In3GaAl4O12 (R3) was studied in PBEsol (remark: doubtful: the cell and its end members may not have kept one structure), where its ΔH_mix relative to GaAlO3 (R3c) and InAlO3 (R3c) equals 15.24 meV per atom.